Computed values

## Y2Ni4GeSb3 [No. 115]
SCAN+rVV10 results
density of electronic states g(E) within roughly 0.4 eV on either side of the Fermi level: 0.458 states/eV per atom

## LaUAs2 [No. 123]
HSE06 results
net magnetic moment μ: 0.7 μ_B/atom

## (11-20)-oriented TaNbC surface [No. 156], 7.8 Å slab
MS-B86bl results
density of electronic states g(E) within roughly 0.2 eV on either side of the Fermi level: 0.578 states/eV per atom

## (100)-oriented Ti5Ge surface [No. 65], 5.8 Å slab
HSE06 results
theoretical E_g: 0.0 eV

## (110)-oriented CsCl-type ScPt surface, 13.8 Å slab
rev-vdW-DF2 results
density of electronic states g(E) within roughly 0.2 eV on either side of the Fermi level: 0.630 states/eV per atom

## ScAl5N6 [No. 156], neutral N self-interstitial (N_i), 48-atom simulation cell
r²SCAN results
theoretical largest spacing between adjacent energy levels near the Fermi level: 1.835 eV
theoretical ε(lowest unoccupied) − ε(highest occupied): 0.366 eV

## normal spinel magnesium aluminate, Zn-for-Al substitution (Zn_Al), substituted fraction x = 1/16
r²SCAN results
total spin magnetic moment of the cell: 1 Bohr magnetons
largest on-site spin moment: 0.155 Bohr magnetons

## CsRbNaAs [No. 186]
MACE-MPA-0 (machine-learned potential) results
E_f: -0.3 eV/atom

## In3GaTe2Se2 [P3m1], neutral Ga vacancy (site 1 of 2), 48-atom cell
r2SCAN+D3(BJ) results
remark: doubtful: the moment doesn't fit the electron count, so bands are partly filled on this k-mesh
total spin magnetic moment of the cell: 0.556 Bohr magnetons
largest on-site spin moment: 0.055 Bohr magnetons

## CN [No. 58], B-for-N substitution (B_N), substituted fraction x = 1/16
GW (G0W0 from PBEsol) results
theoretical ε(lowest unoccupied) − ε(highest occupied): 2.483 eV

## Rb2CuTaS4 [No. 70]
HSE12s+SOC results
theoretical minimum direct band gap: 3.623 eV

## ordered Ga0.6Al0.4P0.2As0.8 [No. 1], neutral Al on the As site (Al_As) (site 4 of 4), 30-atom simulation cell
PBEsol results
remark: doubtful
total spin magnetic moment of the cell: 0.121 Bohr magnetons
largest on-site spin moment: 0.016 Bohr magnetons

## Ca2Ir4ZnGa3 [P-4m2]
r²SCAN results
length of lattice vector a: 4.180 Å
length of lattice vector c: 10.31 Å

## Mn5Co6Ge [Immm]
r²SCAN results
length of lattice vector a: 4.013 Å
unit-cell edge length b: 5.691 Å
length of lattice vector c: 12.06 Å

## HfZrTaSi6 [P2], Pb substituting for Ta, 1 in 4
r²SCAN results
length of lattice vector a: 4.917 Å
unit-cell edge length b: 6.835 Å
length of lattice vector c: 4.968 Å
mean dopant-site bond length (CN = 10): 3.026 Å
relative change in volume per atom: 3.129 %

## (100)-oriented ordered CdSe0.4Te0.6 surface [No. 44], 4.5 Å slab
HSE06 results
IP: 6.0 eV

## (11-20)-oriented silver gallium telluride surface [No. 160], 8.9 Å slab
HISS+SOC results
IP: 5.7 eV

## Nb10Ga6C [No. 162], Sn-for-Ga substitution (Sn_Ga), substituted fraction x = 1/12
r²SCAN results
ΔE_sub: 0.6 eV

## LaZnAl [No. 62], neutral O at an interstitial site (O_i), 24-atom simulation cell
r²SCAN results
density of electronic states g(E) within roughly 0.4 eV on either side of the Fermi level: 0.439 states/eV per atom

## 2H-SnS2 [P-3m1], Cd substituting for Sn, 1 in 9
HSE06 results
theoretical largest spacing between adjacent energy levels near the Fermi level: 1.762 eV
theoretical ε(lowest unoccupied) − ε(highest occupied): 0.000 eV
measured: undoped SnS2 (P-3m1): band gap = 2.17 eV

## (101)-oriented LaZnPO surface [No. 129], 10.9 Å slab
HSEsol+SOC results
IP: 3.2 eV

## Sr4Ru2CoNiSi4 [No. 121]
PBEsol results
bulk modulus B_0: 37 GPa

## Zr3Sn [No. 221]
BLYP results
density of electronic states g(E) within roughly 0.4 eV on either side of the Fermi level: 1.332 states/eV per atom

## Mo7Cr [R-3m], neutral Mo vacancy (site 1 of 3), 32-atom cell
LDA results
density of electronic states g(E) within roughly 0.4 eV on either side of the Fermi level: 0.742 states/eV per atom

## RuRh5Pd2 [No. 139], neutral Pd monovacancy (V_Pd), 32-atom simulation cell
r²SCAN results
mean radial displacement of the defect's first coordination shell (positive outward): -0.041 Å
maximum change in position of a host atom: 0.099 Å

## (0001)-oriented Hf6In2N surface [No. 164], 5.1 Å slab
LDA results
remark: doubtful: it includes the strain energy of another functional's geometry
surface energy: 1.9 J/m^2

## Mo3Se4 [R-3], Ag substituting for Mo, 1 in 12
LDA results
theoretical ε(lowest unoccupied) − ε(highest occupied): 0.000 eV

## WRh3Al2, (101)-oriented film, approximately 11 Å in thickness, {301}-oriented in the parent tetragonal frame, cobalt in place of the outermost aluminum
r²SCAN results
density of electronic states g(E) within roughly 0.2 eV on either side of the Fermi level: 0.465 states/eV per atom
near-E_F spin polarization: -0.53 %
largest on-site spin moment: 2.320 Bohr magnetons

## (110)-oriented In2Ge surface [No. 225], 4.8 Å slab
WC results
theoretical E_g: 0.0 eV

## TiVRuSn [No. 216]
vdW-DF-cx results
remark: doubtful: it includes the strain energy of another functional's geometry
E_f: -0.3 eV/atom

## NaBa3N [P63/mmc], neutral B interstitial, 30-atom cell, from the pure elements
r²SCAN results
E_form: 0.4 eV

## ytterbium trialuminide, (311)-oriented film, ~8 Å thick
PBEsol results
remark: doubtful
density of electronic states g(E) within roughly 0.2 eV on either side of the Fermi level: 0.841 states/eV per atom